First-principles data

LaRhNiSnAs (space group P4/nmm), (101) surface, 11.9 Å film by r2SCAN => work function 3.21 eV